[r2SCAN] hexagonal perovskite Ta4Ba5O15, gap: G0W0, wavelength: 589, thickness: 500: computed Kane energy of the transition across the least direct gap = 0.00 eV
[r2SCAN] FeO3H3 (R3c, no. 161): largest atomic moment = 3.89 μB, magnetisation = 0.00 T, lead of parallel spins over the best other order = -226 meV per magnetic atom
[r2SCAN] Mn3Li2B2O7 (Cc, no. 9): largest atomic moment = 3.91 μB, lead of parallel spins over the best other order = -180 meV per magnetic atom
[LDA] AlNb2C MAX phase (P63/mmc, no. 194), compare: mixture: volume in LDA = 14.06 Å³ per atom, formation energy in LDA = -0.579 eV per atom
[HSE06] C2Cl4F2 (C2/m, no. 12): computed band gap = 6.44 eV
[r²SCAN+rVV10] GaAgSi2As4 (I-4, no. 82): volume = 22.1 Å³/atom
[r2SCAN] AlAuSc (P-62c, no. 190): shear modulus = 54.6 GPa, Young's modulus = 142 GPa
[r2SCAN] InAgNa2F7 (Imma, no. 74): density = 4.13 g/cm³, energy above competing phases = 55 meV/atom, cohesive energy = 3.67 eV/atom